Calculated properties

Formula & Case & Functional & Remark & Ionization energy [eV] \\
\hline
VMoO5 & sheet & r2SCAN & - & 6.11 \\
NbOBrI & two-dimensional crystal, +0.75% biaxial strain in its plane & LAK & - & 5.82 \\
Mo2SSe3 & sheet, +0.75% biaxial strain in its plane & PBE & doubtful & 5.64 \\
germanium monosulfide & two-dimensional crystal & HSE06 & - & 4.80 \\
Sn$_3$SeS$_5$ & two-dimensional crystal & PBEsol & doubtful & 6.50 \\
molybdenum diselenide & two-dimensional crystal & HSE06@PBE & - & 5.42 \\
BiSbSeTe$_2$ & two-dimensional crystal & PBE+D3(BJ) & doubtful & 5.15 \\
InSbSe$_3$ & two-dimensional crystal, on the lattice of BiSbSe3 & HSE06 & doubtful & 5.76 \\
GeTe & sheet, -1% biaxial strain in its plane & WC & - & 3.95 \\
ordered WSe$_{1.5}$Te$_{0.5}$ & two-dimensional crystal, +1.5% uniaxial strain in its plane, at right angles to a shortest lattice vector & PBE0@PBE & doubtful & 5.74 \\
AsSbSTe$_2$ & two-dimensional crystal, +1.6% biaxial strain in its plane & r2SCAN+D3(BJ) & doubtful & 5.94 \\
molybdenum ditelluride & two-dimensional crystal & LDA & - & 5.15 \\
CdI2 & sheet, +2.25% biaxial strain in its plane & SCAN & - & 6.80 \\
gallium(II) telluride & two-dimensional crystal & HSE06 & - & 5.72 \\
arsenic & two-dimensional crystal & PBEsol & - & 4.44 \\
BiSbTe$_3$ & two-dimensional crystal & PBE & - & 5.20 \\